HfPd2Al in I4/mmm by M06-SX (remark: doubtful: it includes the strain energy of another functional's geometry) => energy relative to the Fm-3m structure 1.49 meV/atom
HgGaAlS3Se in P1, biaxially strained by -3% in the (010) plane by r2SCAN => lattice constant a 5.453 Å, lattice constant b 5.814 Å, lattice constant c 6.283 Å, density 4.911 g/cm³, mean distance to the nearest neighbour 2.315 Å, shortest distance from Hg to its first shell of neighbours 2.547 Å